At the PBEsol level, the Sn_Hf defect in monoclinic hafnium oxide [P21/c] (neutral charge state) shows a distance from Sn to O (the 5th nearest O) of 2.15 Å, a stretching force constant between Sn and O (the 5th nearest O) of 3.5 eV/Å², a distance from Sn to O (the 6th nearest O) of 2.19 Å, a stretching force constant between Sn and O (the 6th nearest O) of 1.5 eV/Å², a distance from Sn to O (the 7th nearest O) of 2.32 Å and a stretching force constant between Sn and O (the 7th nearest O) of -0.7 eV/Å².

According to HSE06, Sn on Ga's site in ZnInGaO4 [R3m] (ordered model, charge +1) (remark: its small supercell probably lowers the symmetry) has a distance from Sn to O (the 3 nearest O) of 1.98 Å, a stretching force constant between Sn and O (the 3 nearest O) of 13.8 eV/Å², a distance from Sn to O (the 4th to 5th nearest O) of 2.01 Å and a stretching force constant between Sn and O (the 4th to 5th nearest O) of 11.6 eV/Å².